First-principles data

crystal & symmetry & case & functional & remark & result \\
\hline
4H-SiC & P63mc & interstitial C, net spin 1 μB at charge +1 and 2 μB at charge 0 & DD-r2SCAN & the spin is unsure & ΔQ (+1/0) 0.81 amu^½ Å; largest single-atom relaxation between charge states +1 and 0 0.07 Å \\
CHNH adsorbed on Si-terminated ZrSi2(021) (axes c < a < b) & - & - & rev-vdW-DF2 & - & total net Bader charge summed over the adsorbate atoms -0.83 e; Δφ on adsorption at 0.92 nm² per adsorbate -0.67 eV; harmonic ν$_{max}$ of the adsorbate 3334 cm^-1 \\